β-Si3N4 in P63/m, Ag on Si's site, charge -2, spin 1/2, about Cs symmetry, nucleus: N with 2 Si at 1.66 to 1.67 Å and 1 Ag at 2.04 Å, 2.04 Å from the atom with the most spin
functional: HSE06
isotropic part of the nitrogen-14 hyperfine tensor: 45.5 MHz
¹⁴N anisotropic hyperfine constant b (A∥ = a + 2b): 15.2 MHz
quadrupolar coupling constant C_Q for nitrogen-14: -3.02 MHz
asymmetry parameter η: 0.71
∫(ρ↑ − ρ↓) dV over the atom's Voronoi cell: 0.298 electrons
l = 0 projected spin population in the atom's PAW sphere: 0.019 electrons

wurtzite AlN in P63mc, Sc on Al's site next to a vacancy of N, charge -2, spin 1/2, about C1 symmetry, nucleus: N with 4 Al at 1.85 to 1.98 Å, 3.55 Å from the atom with the most spin
functional: HSE06
isotropic part of the nitrogen-14 hyperfine tensor: 22.9 MHz
¹⁴N anisotropic hyperfine constant b (A∥ = a + 2b): 2.08 MHz
quadrupolar coupling constant C_Q for nitrogen-14: -0.28 MHz
asymmetry parameter η: 0.23
∫(ρ↑ − ρ↓) dV over the atom's Voronoi cell: 0.049 electrons
l = 0 projected spin population in the atom's PAW sphere: 0.008 electrons

cubic BN in F-43m, cubic, substitutional C on the B site adjacent to substitutional O on the N site, charge -1, spin 1/2, about Cs symmetry, nucleus: N with 4 B at 1.52 to 1.57 Å, 3.53 Å from the atom with the most spin, mean of 2 alike
functional: DD-PBE0 on HSE06 geometries
isotropic part of the nitrogen-14 hyperfine tensor: 6.22 MHz
¹⁴N anisotropic hyperfine constant b (A∥ = a + 2b): 0.47 MHz
quadrupolar coupling constant C_Q for nitrogen-14: -0.39 MHz
∫(ρ↑ − ρ↓) dV over the atom's Voronoi cell: 0.008 electrons

wurtzite GaN, substitutional Cd on the Ga site adjacent to substitutional F on the N site, charge 0, spin 1/2, about C1 symmetry, nucleus: N with 4 Ga at 1.93 to 1.95 Å, 1.94 Å from the atom with the most spin, the lower in isotropic coupling's size of 2 such
functional: DD-PBE0 on HSE06 geometries
remark: this charge is never the stable one
isotropic part of the nitrogen-14 hyperfine tensor: 30.0 MHz
¹⁴N anisotropic hyperfine constant b (A∥ = a + 2b): 3.00 MHz
quadrupolar coupling constant C_Q for nitrogen-14: -0.22 MHz
∫(ρ↑ − ρ↓) dV over the atom's Voronoi cell: 0.069 electrons